KMnBr3 [Pnma] by r2SCAN+U+rVV10 -> formation energy -1.6 eV atom⁻¹